DFT results

the gas-phase dissociation GaCl3(NMe3) → GaCl3 + NMe3 was studied in B2GP-PLYP-D3(BJ)//ωB97X-D3(BJ) (remark: not checked against measurements), where its 0 K bond dissociation energy equals 1.77 eV.
the splitting of a free C2F3 molecule into neutral CF2C and F fragments (parent molecule: trifluorovinyl radical) was studied in B2GP-PLYP-D3(BJ)//ωB97X-D3(BJ) (remark: not checked against measurements), where its 0 K bond dissociation energy equals 4.49 eV.
the splitting of a free SeO3 molecule into neutral SeO2 and O fragments was studied in PBE0-D3(BJ)//ωB97X-D3(BJ) (remark: not checked against measurements), where its 0 K bond dissociation energy equals 2.05 eV.
the gas-phase dissociation SiF2ClBr → SiFClBr + F was studied in r2SCAN-D4//ωB97X-D3(BJ) (remark: not checked against measurements), where its 0 K bond dissociation energy equals 6.51 eV.
Within CCSD(T)//ωB97X-D3(BJ), cleavage of the Re(OH)–OH bond in gas-phase Re(OH)2 (remark: not checked against measurements; a ground state's spin is unsure) is found to have a 0 K bond dissociation energy of 4.49 eV.
Within PBE0-D3(BJ)//ωB97X-D3(BJ), the dissociation of gaseous In(O2CH) into In and O2CH (remark: not checked against measurements) is found to have a 0 K bond dissociation energy of 4.30 eV.
Within PBE0-D3(BJ)//ωB97X-D3(BJ), the gas-phase dissociation HfCl4(NCMe) → HfCl4 + MeCN (NCMe: acetonitrile) (remark: not checked against measurements) is found to have a 0 K bond dissociation energy of 0.73 eV.
Within ωB97M-V//ωB97X-D3(BJ), the gas-phase dissociation InMe2(iPr) → InMe2 + iPr (remark: not checked against measurements) is found to have a 0 K bond dissociation energy of 2.29 eV.
the gas-phase dissociation TiF3Cl → TiF3 + Cl was studied in r2SCAN-D4//ωB97X-D3(BJ) (remark: not checked against measurements), where its 0 K bond dissociation energy equals 4.38 eV.
Within r2SCAN-D4//ωB97X-D3(BJ), cleavage of the TiCl(OH)2–OH bond in gas-phase TiCl(OH)3 (remark: not checked against measurements) is found to have a 0 K bond dissociation energy of 4.64 eV.
the splitting of a free GaFBr molecule into neutral GaF and Br fragments was studied in B2GP-PLYP-D3(BJ)//ωB97X-D3(BJ) (remark: not checked against measurements), where its 0 K bond dissociation energy equals 1.35 eV.
Within ωB97M-V//ωB97X-D3(BJ), the gas-phase dissociation ZrCl3I → ZrCl2I + Cl (remark: not checked against measurements) is found to have a 0 K bond dissociation energy of 4.83 eV.
the gas-phase dissociation RuMeF → RuMe + F was studied in CCSD(T)//ωB97X-D3(BJ) (remark: not checked against measurements), where its 0 K bond dissociation energy equals 4.68 eV.
the gas-phase dissociation AlCl(NMe2) → Al(NMe2) + Cl was studied in PBE0-D3(BJ)//ωB97X-D3(BJ) (remark: not checked against measurements), where its 0 K bond dissociation energy equals 3.43 eV.
Within B2GP-PLYP-D3(BJ)//ωB97X-D3(BJ), the splitting of a free WHCl4 molecule into neutral WHCl3 and Cl fragments (remark: not checked against measurements) is found to have a 0 K bond dissociation energy of 2.99 eV.
Within r2SCAN-D4//ωB97X-D3(BJ), cleavage of the Sn(SH)3–SH bond in gas-phase Sn(SH)4 (remark: not checked against measurements) is found to have a 0 K bond dissociation energy of 2.72 eV.